First-principles data

| compound | space group | case | measured | method | remark | surface energy [J/m²] |
|---|---|---|---|---|---|---|
| Pb<sub>6</sub>TiO<sub>8</sub> | P2<sub>1</sub> | (001)-oriented surface | - | r2SCAN | - | 0.04 |
| LiIn3AlP3TeS | Imm2 | (001) surface | - | r2SCAN+rVV10 | may be polar | 0.79 |
| V<sub>2</sub>Mo | I4/mmm | (110)-oriented surface | - | r2SCAN | - | 2.71 |
| Mg4HgCd2ZnSb16 | I222 | (100) surface | - | r2SCAN+rVV10 | - | 0.47 |
| Li2Si2O5 | Pbcn | (001) surface | - | r2SCAN | - | 0.48 |
| B<sub>2</sub>O<sub>3</sub> | Pbcn | (100)-oriented surface | B2O3 (phase not stated): mean surface energy = 0.096 J/m² (solid) | r2SCAN | - | 0.76 |
| CaNi<sub>2</sub>O<sub>4</sub> | P2<sub>1</sub>/m | (100)-oriented surface | - | r2SCAN | may be polar | 1.18 |
| BaLa2S4 | I-42d | (321) surface | - | r2SCAN | - | 0.65 |
| FeAl | P4/mmm | (110)-oriented surface | - | r2SCAN | - | 1.80 |
| ordered Mg<sub>0.5</sub>Cd<sub>0.5</sub>S | R3m | (01-18)-oriented surface | - | r2SCAN | - | 0.56 |
| Cs<sub>2</sub>ScRe(CN)<sub>6</sub> | Fm-3m | (100)-oriented surface | - | r2SCAN+rVV10 | - | 0.62 |
| MgGaSbSe | Pmm2 | (010)-oriented surface | - | r2SCAN+rVV10 | - | 0.52 |
| VTc<sub>6</sub>Ge | P-6m2 | (11-20)-oriented surface | - | r2SCAN | - | 2.32 |
| ScMgAl<sub>2</sub> | I4/mmm | (101)-oriented surface | - | r2SCAN+rVV10 | - | 1.31 |
| ScSbTe3 | Pnma | (102) surface | - | r2SCAN+rVV10 | may be polar | 0.31 |
| Ca6CSb2O | Fm-3m | (210) surface | - | r2SCAN | may be polar | 0.90 |
| BaLa<sub>4</sub>Si<sub>3</sub>O<sub>13</sub> | P6<sub>3</sub> | (0001)-oriented surface | - | r2SCAN | may be polar | 1.63 |
| Ca2AlGeO6 | Fm-3m | (100) surface | - | r2SCAN+rVV10 | - | 1.48 |
| Cs<sub>2</sub>SiTe<sub>3</sub> | C2/m | (001)-oriented surface | - | r2SCAN+rVV10 | - | 0.22 |
| BaAg<sub>2</sub>Te<sub>2</sub> | Pnma | (201)-oriented surface | - | r2SCAN+rVV10 | may be polar | 0.60 |
| CdGe<sub>2</sub>Se<sub>2</sub> | P-3m1 | (0001)-oriented surface | - | r2SCAN | - | 0.40 |
| PtSiS | P2<sub>1</sub>3 | (302)-oriented surface | - | r2SCAN+rVV10 | may be polar | 1.79 |
| CaSi<sub>4</sub>(CN<sub>2</sub>)<sub>3</sub>N<sub>4</sub> | P2 | (001)-oriented surface | - | r2SCAN | may be polar | 2.27 |
| ordered CdSb<sub>0.5</sub>As<sub>0.5</sub> | Pca2<sub>1</sub> | (001)-oriented surface | - | r2SCAN+rVV10 | - | 0.58 |
| Li<sub>2</sub>Ag<sub>4</sub>Te<sub>3</sub> | P-3m1 | (01-11)-oriented surface | - | r2SCAN+D4 | - | 0.28 |
| Sc<sub>4</sub>Hf<sub>2</sub>Tc<sub>3</sub>Al<sub>3</sub> | P-3m1 | (0001)-oriented surface | - | r2SCAN | - | 1.79 |
| Na<sub>2</sub>PdP<sub>2</sub> | Cmcm | (010)-oriented surface | - | r2SCAN+rVV10 | - | 0.50 |
| PbCdF6 | R-3 | (11-26) surface | - | r2SCAN | - | 0.52 |
| MnNi<sub>4</sub>Al<sub>2</sub>Ge | R-3m | (11-20)-oriented surface | - | r2SCAN | - | 1.49 |
| CoNiSi | C2/m | (001)-oriented surface | - | r2SCAN | perhaps lowered by a distortion | 2.01 |
| LiPdGa | P-3m1 | (0001) surface | - | r2SCAN | - | 0.92 |
| AlAsO4 | I-4 | (110) surface | - | r2SCAN | may be polar | 1.35 |